{"compound": "gaseous BF2Cl", "system": "name: chlorodifluoroborane", "method": "G0W0@ωB97X-D3(BJ)//ωB97X-D3(BJ)", "electron binding energy of occupied level 1, numbered downward from the highest with degenerate levels taken together [eV]": 13.0, "electron binding energy of occupied level 2, numbered downward from the highest with degenerate levels taken together [eV]": 13.3, "electron binding energy of occupied level 3, numbered downward from the highest with degenerate levels taken together [eV]": 15.3, "electron binding energy of occupied level 4, numbered downward from the highest with degenerate levels taken together [eV]": 16.5, "electron binding energy of occupied level 5, numbered downward from the highest with degenerate levels taken together [eV]": 18.2, "electron binding energy of occupied level 6, numbered downward from the highest with degenerate levels taken together [eV]": 18.4}
{"compound": "gaseous PMe2(NHtBu)", "system": "name: (tert-butylamino)dimethylphosphine", "method": "G0W0@ωB97X-D3(BJ)//ωB97X-D3(BJ)", "electron binding energy of occupied level 1, numbered downward from the highest with degenerate levels taken together [eV]": 8.6, "electron binding energy of occupied level 2, numbered downward from the highest with degenerate levels taken together [eV]": 8.8, "electron binding energy of occupied level 3, numbered downward from the highest with degenerate levels taken together [eV]": 11.6, "electron binding energy of occupied level 4, numbered downward from the highest with degenerate levels taken together [eV]": 12.3, "electron binding energy of occupied level 5, numbered downward from the highest with degenerate levels taken together [eV]": 12.4, "electron binding energy of occupied level 6, numbered downward from the highest with degenerate levels taken together [eV]": 13.2}
{"compound": "gaseous V(NtBu)Cl3", "system": "name: (tert-butylimido)trichlorovanadium", "method": "G0W0@ωB97X-D3(BJ)//ωB97X-D3(BJ)", "remark": "not checked against measurements", "electron binding energy of occupied level 1, numbered downward from the highest with degenerate levels taken together [eV]": 10.5, "electron binding energy of occupied level 2, numbered downward from the highest with degenerate levels taken together [eV]": 11.2, "electron binding energy of occupied level 3, numbered downward from the highest with degenerate levels taken together [eV]": 12.0, "electron binding energy of occupied level 4, numbered downward from the highest with degenerate levels taken together [eV]": 12.1, "electron binding energy of occupied level 5, numbered downward from the highest with degenerate levels taken together [eV]": 12.5, "electron binding energy of occupied level 6, numbered downward from the highest with degenerate levels taken together [eV]": 12.9}
{"compound": "gaseous SiCpCl3", "system": "name: trichloro(cyclopentadienyl)silane", "method": "G0W0@ωB97X-D3(BJ)//ωB97X-D3(BJ)", "electron binding energy of occupied level 1, numbered downward from the highest with degenerate levels taken together [eV]": 8.9, "electron binding energy of occupied level 2, numbered downward from the highest with degenerate levels taken together [eV]": 10.6, "electron binding energy of occupied level 3, numbered downward from the highest with degenerate levels taken together [eV]": 11.7, "electron binding energy of occupied level 4, numbered downward from the highest with degenerate levels taken together [eV]": 12.1, "electron binding energy of occupied level 5, numbered downward from the highest with degenerate levels taken together [eV]": 12.2, "electron binding energy of occupied level 6, numbered downward from the highest with degenerate levels taken together [eV]": 12.7}
{"compound": "gaseous SiCl(NMe2)3", "system": "name: chlorotris(dimethylamino)silane", "method": "G0W0@ωB97X-D3(BJ)//ωB97X-D3(BJ)", "electron binding energy of occupied level 1, numbered downward from the highest with degenerate levels taken together [eV]": 8.7, "electron binding energy of occupied level 2, numbered downward from the highest with degenerate levels taken together [eV]": 8.9, "electron binding energy of occupied level 3, numbered downward from the highest with degenerate levels taken together [eV]": 11.3, "electron binding energy of occupied level 4, numbered downward from the highest with degenerate levels taken together [eV]": 12.5, "electron binding energy of occupied level 5, numbered downward from the highest with degenerate levels taken together [eV]": 12.8, "electron binding energy of occupied level 6, numbered downward from the highest with degenerate levels taken together [eV]": 13.1}
{"compound": "gaseous ScH(NMe2)2", "system": "name: bis(dimethylamido)hydridoscandium", "method": "G0W0@ωB97X-D3(BJ)//ωB97X-D3(BJ)", "remark": "not checked against measurements", "electron binding energy of occupied level 1, numbered downward from the highest with degenerate levels taken together [eV]": 8.2, "electron binding energy of occupied level 2, numbered downward from the highest with degenerate levels taken together [eV]": 8.4, "electron binding energy of occupied level 3, numbered downward from the highest with degenerate levels taken together [eV]": 9.2, "electron binding energy of occupied level 4, numbered downward from the highest with degenerate levels taken together [eV]": 10.9, "electron binding energy of occupied level 5, numbered downward from the highest with degenerate levels taken together [eV]": 12.8, "electron binding energy of occupied level 6, numbered downward from the highest with degenerate levels taken together [eV]": 13.1}
{"compound": "gaseous SiCpH", "system": "name: (cyclopentadienyl)hydridosilicon", "method": "G0W0@ωB97X-D3(BJ)//ωB97X-D3(BJ)", "electron binding energy of occupied level 1, numbered downward from the highest with degenerate levels taken together [eV]": 8.5, "electron binding energy of occupied level 2, numbered downward from the highest with degenerate levels taken together [eV]": 9.2, "electron binding energy of occupied level 3, numbered downward from the highest with degenerate levels taken together [eV]": 9.5, "electron binding energy of occupied level 4, numbered downward from the highest with degenerate levels taken together [eV]": 12.7, "electron binding energy of occupied level 5, numbered downward from the highest with degenerate levels taken together [eV]": 13.5, "electron binding energy of occupied level 6, numbered downward from the highest with degenerate levels taken together [eV]": 14.0}
{"compound": "gaseous Ru(chd)", "system": "name: (1,3-cyclohexadiene)ruthenium", "method": "G0W0@ωB97X-D3(BJ)//ωB97X-D3(BJ)", "remark": "not checked against measurements", "electron binding energy of occupied level 1, numbered downward from the highest with degenerate levels taken together [eV]": 6.3, "electron binding energy of occupied level 2, numbered downward from the highest with degenerate levels taken together [eV]": 7.0, "electron binding energy of occupied level 3, numbered downward from the highest with degenerate levels taken together [eV]": 8.2, "electron binding energy of occupied level 4, numbered downward from the highest with degenerate levels taken together [eV]": 8.9, "electron binding energy of occupied level 5, numbered downward from the highest with degenerate levels taken together [eV]": 10.4, "electron binding energy of occupied level 6, numbered downward from the highest with degenerate levels taken together [eV]": 11.5}
{"compound": "gaseous TeMe(SMe)", "system": "name: (methanethiolato)(methyl)tellurium", "method": "G0W0@ωB97X-D3(BJ)//ωB97X-D3(BJ)", "electron binding energy of occupied level 1, numbered downward from the highest with degenerate levels taken together [eV]": 8.1}
{"compound": "gaseous InCl2(NH2)", "system": "name: amidodichloroindium", "method": "G0W0@ωB97X-D3(BJ)//ωB97X-D3(BJ)", "electron binding energy of occupied level 1, numbered downward from the highest with degenerate levels taken together [eV]": 10.4}
{"compound": "gaseous SiHF2Cl", "system": "name: chlorodifluorosilane", "method": "G0W0@ωB97X-D3(BJ)//ωB97X-D3(BJ)", "electron binding energy of occupied level 1, numbered downward from the highest with degenerate levels taken together [eV]": 13.0, "electron binding energy of occupied level 2, numbered downward from the highest with degenerate levels taken together [eV]": 13.1, "electron binding energy of occupied level 3, numbered downward from the highest with degenerate levels taken together [eV]": 14.1, "electron binding energy of occupied level 4, numbered downward from the highest with degenerate levels taken together [eV]": 15.8, "electron binding energy of occupied level 5, numbered downward from the highest with degenerate levels taken together [eV]": 16.1, "electron binding energy of occupied level 6, numbered downward from the highest with degenerate levels taken together [eV]": 16.5}
{"compound": "gaseous MoCp(OH)", "system": "name: (cyclopentadienyl)(hydroxo)molybdenum", "method": "G0W0@ωB97X-D3(BJ)//ωB97X-D3(BJ)", "remark": "not checked against measurements", "electron binding energy of occupied level 1, numbered downward from the highest with degenerate levels taken together [eV]": 6.0, "electron binding energy of occupied level 2, numbered downward from the highest with degenerate levels taken together [eV]": 6.8, "electron binding energy of occupied level 3, numbered downward from the highest with degenerate levels taken together [eV]": 6.9, "electron binding energy of occupied level 4, numbered downward from the highest with degenerate levels taken together [eV]": 7.2, "electron binding energy of occupied level 5, numbered downward from the highest with degenerate levels taken together [eV]": 9.5, "electron binding energy of occupied level 6, numbered downward from the highest with degenerate levels taken together [eV]": 11.7}
{"compound": "gaseous MnBr(CO)5", "system": "name: bromopentacarbonylmanganese", "method": "G0W0@ωB97X-D3(BJ)//ωB97X-D3(BJ)", "remark": "not checked against measurements", "electron binding energy of occupied level 1, numbered downward from the highest with degenerate levels taken together [eV]": 8.8, "electron binding energy of occupied level 2, numbered downward from the highest with degenerate levels taken together [eV]": 9.4, "electron binding energy of occupied level 3, numbered downward from the highest with degenerate levels taken together [eV]": 9.9, "electron binding energy of occupied level 4, numbered downward from the highest with degenerate levels taken together [eV]": 10.5, "electron binding energy of occupied level 5, numbered downward from the highest with degenerate levels taken together [eV]": 15.0, "electron binding energy of occupied level 6, numbered downward from the highest with degenerate levels taken together [eV]": 15.3}
{"compound": "gaseous HfCl4(OH2)", "system": "name: aquatetrachlorohafnium", "method": "G0W0@ωB97X-D3(BJ)//ωB97X-D3(BJ)", "remark": "not checked against measurements", "electron binding energy of occupied level 1, numbered downward from the highest with degenerate levels taken together [eV]": 11.5, "electron binding energy of occupied level 2, numbered downward from the highest with degenerate levels taken together [eV]": 11.9, "electron binding energy of occupied level 3, numbered downward from the highest with degenerate levels taken together [eV]": 12.1, "electron binding energy of occupied level 4, numbered downward from the highest with degenerate levels taken together [eV]": 12.4, "electron binding energy of occupied level 5, numbered downward from the highest with degenerate levels taken together [eV]": 12.7, "electron binding energy of occupied level 6, numbered downward from the highest with degenerate levels taken together [eV]": 13.1}
{"compound": "gaseous AlMe(NH2)", "system": "name: amido(methyl)aluminium", "method": "G0W0@ωB97X-D3(BJ)//ωB97X-D3(BJ)", "remark": "not checked against measurements", "electron binding energy of occupied level 1, numbered downward from the highest with degenerate levels taken together [eV]": 7.6, "electron binding energy of occupied level 2, numbered downward from the highest with degenerate levels taken together [eV]": 9.9, "electron binding energy of occupied level 3, numbered downward from the highest with degenerate levels taken together [eV]": 10.9, "electron binding energy of occupied level 4, numbered downward from the highest with degenerate levels taken together [eV]": 11.4, "electron binding energy of occupied level 5, numbered downward from the highest with degenerate levels taken together [eV]": 13.9, "electron binding energy of occupied level 6, numbered downward from the highest with degenerate levels taken together [eV]": 14.5}
{"compound": "gaseous MgCl(NHMe)", "system": "name: chloro(methylamido)magnesium", "method": "G0W0@ωB97X-D3(BJ)//ωB97X-D3(BJ)", "electron binding energy of occupied level 1, numbered downward from the highest with degenerate levels taken together [eV]": 8.6}